DFT results

r²SCAN gives LaScRhSi2 (I-4m2) an avg. Bader vol. (La) of 21.7 Å³, an avg. Bader vol. (Sc) of 10.9 Å³, an avg. Bader vol. (Rh) of 23.1 Å³ and an avg. Bader vol. (Si) of 21.1 Å³.
r²SCAN gives Zr4Ru3Pd (No. 47) an avg. Bader vol. (Zr) of 13.4 Å³, an avg. Bader vol. (Ru) of 22.0 Å³ and an avg. Bader vol. (Pd) of 21.2 Å³.
r²SCAN predicts that Sc2Ni12Ge7 (P-6) has an avg. Bader vol. (Sc) of 11.0 Å³, an avg. Bader vol. (Ni) of 12.2 Å³ and an avg. Bader vol. (Ge) of 14.9 Å³.
r2SCAN+rVV10 predicts that CsLiPaS3 (No. 63) has an avg. Bader vol. (Cs) of 37.2 Å³, an avg. Bader vol. (Li) of 3.4 Å³, an avg. Bader vol. (Pa) of 20.5 Å³ and an avg. Bader vol. (S) of 34.2 Å³.
r²SCAN gives Ru3PdAl4 (No. 47) an avg. Bader vol. (Ru) of 22.2 Å³, an avg. Bader vol. (Pd) of 19.9 Å³ and an avg. Bader vol. (Al) of 5.2 Å³.
r²SCAN gives Nb3VRu4 (No. 123) an avg. Bader vol. (Nb) of 13.5 Å³, an avg. Bader vol. (V) of 9.1 Å³ and an avg. Bader vol. (Ru) of 18.0 Å³.
r²SCAN predicts that InGaSn3 (No. 11) has an avg. Bader vol. (In) of 27.1 Å³, an avg. Bader vol. (Ga) of 21.0 Å³ and an avg. Bader vol. (Sn) of 28.7 Å³.
r²SCAN predicts that Y10RuGa3 (No. 194) has an avg. Bader vol. (Y) of 21.9 Å³, an avg. Bader vol. (Ru) of 36.9 Å³ and an avg. Bader vol. (Ga) of 36.4 Å³.
r2SCAN+rVV10 gives Sc3SeBr7 (No. 156) an avg. Bader vol. (Sc) of 10.4 Å³, an avg. Bader vol. (Se) of 34.8 Å³ and an avg. Bader vol. (Br) of 35.6 Å³.
r²SCAN gives La2ScIr3Ge4 (P-4m2) an avg. Bader vol. (La) of 21.1 Å³, an avg. Bader vol. (Sc) of 11.3 Å³, an avg. Bader vol. (Ir) of 24.2 Å³ and an avg. Bader vol. (Ge) of 17.8 Å³.
r²SCAN predicts that HfRuGa (No. 189) has an avg. Bader vol. (Hf) of 13.6 Å³, an avg. Bader vol. (Ru) of 20.7 Å³ and an avg. Bader vol. (Ga) of 15.2 Å³.
r2SCAN+U predicts that CaTiW(PO4)3 (Cc) has an avg. Bader vol. (Ca) of 13.3 Å³, an avg. Bader vol. (Ti) of 8.1 Å³, an avg. Bader vol. (W) of 11.3 Å³, an avg. Bader vol. (P) of 2.8 Å³ and an avg. Bader vol. (O) of 16.2 Å³.